[HSE06 on r2SCAN geometries] amorphous In-Ga-Zn oxide (In:Ga:Zn = 1:3:6), O atom (bonded to 2 Ga and 2 Zn at 1.88 to 2.10 Å), defect-free, quenched sample 2 (remark: such values missed their lab check; a learned potential made the glass): nuclear quadrupole coupling constant C_Q of ¹⁷O = 2.93 MHz